Computed values

[DD-r2SCAN] alpha-quartz silicon dioxide, C_O-Cuᵢ complex, energetically preferred configuration in each charge state (remark: the spin is unsure; the supercell may bias an open shell's anisotropy; not checked against measurements): rate of change of the formation energy with equibiaxial tensile strain in (001), charge +1, Fermi level at the top of the valence band = -85 meV/%, strain sensitivity of the defect formation energy under [100] uniaxial tensile stress, signed minimum over orientations (q = +1, Fermi level at VBM) = -69 meV/%, strain coefficient of the formation energy (tension positive) for uniaxial loading along [100] with free lateral relaxation, most positive over orientations, charge +1, Fermi level at EV = -12 meV/%
[DFT-r2SCAN] HZO [Pc, #7], Al_Zr-Ti_Hf complex, ordered alloy, lowest-energy configuration for each charge state (remark: the pair may not be bound; the supercell may bias an open shell's anisotropy; not checked against measurements): rate of change of the formation energy with equibiaxial tensile strain in (001), charge -3, Fermi level at the top of the valence band = 4 meV/%, formation energy change per unit tensile strain under [100] uniaxial stress, q = -3, EF at the valence band maximum = 12 meV/%
[DFT-HSE06] HfO2 [Pca21], Y on Hf's site next to a vacancy of O, in its lowest form at each charge (remark: the supercell may bias an open shell's anisotropy; not checked against measurements): rate of change of formation energy with (001) in-plane biaxial tensile strain at charge 0 = -55 meV/%, slope of defect formation energy vs. axial tensile strain, uniaxial stress in the [100] direction, q = 0 = -16 meV/%
[DFT-HSE06] beta-silicon nitride, Fe_Si, energetically preferred configuration in each charge state (remark: the spin is unsure; the supercell may bias an open shell's anisotropy; not checked against measurements): rate of change of formation energy with (001) in-plane biaxial tensile strain at charge 0 = -218 meV/%, strain sensitivity of the defect formation energy under [100] uniaxial tensile stress, signed minimum over orientations (q = 0) = -92 meV/%, strain sensitivity of the defect formation energy under [100] uniaxial tensile stress, signed maximum over orientations (q = 0) = -31 meV/%
[DD-r2SCAN] sinoite (disilicon dinitride oxide), V_O-V_Si complex, energetically preferred configuration in each charge state (remark: the supercell may bias an open shell's anisotropy; not checked against measurements): rate of change of the formation energy with equibiaxial tensile strain in (001), charge -1, Fermi level at the top of the valence band = -120 meV/%, formation energy change per unit tensile strain under [100] uniaxial stress, q = -1, EF at the valence band maximum = 2 meV/%
[DFT-HSE06] HfSiO4 [I41/amd], B on Si's site next to La on Hf's site, in its lowest form at each charge (remark: the supercell may bias an open shell's anisotropy; not checked against measurements): rate of change of the formation energy with equibiaxial tensile strain in (001), charge -1, Fermi level at the top of the valence band = -191 meV/%, strain sensitivity of the defect formation energy under [100] uniaxial tensile stress, signed minimum over orientations (q = -1, Fermi level at VBM) = -95 meV/%, strain coefficient of the formation energy (tension positive) for uniaxial loading along [100] with free lateral relaxation, most positive over orientations, charge -1, Fermi level at EV = -87 meV/%
[DD-r2SCAN] corundum (aluminium oxide), Ca_Al-Hᵢ complex, energetically preferred configuration in each charge state (remark: the supercell may bias an open shell's anisotropy; not checked against measurements): rate of change of the formation energy with equibiaxial tensile strain in (001), charge +2, Fermi level at the top of the valence band = -250 meV/%, strain sensitivity of the defect formation energy under [100] uniaxial tensile stress, signed minimum over orientations (q = +2, Fermi level at VBM) = -135 meV/%, strain coefficient of the formation energy (tension positive) for uniaxial loading along [100] with free lateral relaxation, most positive over orientations, charge +2, Fermi level at EV = -20 meV/%
[DD-r2SCAN] monoclinic zirconium oxide [P2₁/c, #14], C_O-La_Zr complex, energetically preferred configuration in each charge state (remark: the supercell may bias an open shell's anisotropy; not checked against measurements): rate of change of formation energy with (001) in-plane biaxial tensile strain at charge 0 = -232 meV/%, slope of defect formation energy vs. axial tensile strain, uniaxial stress in the [100] direction, q = 0 = -69 meV/%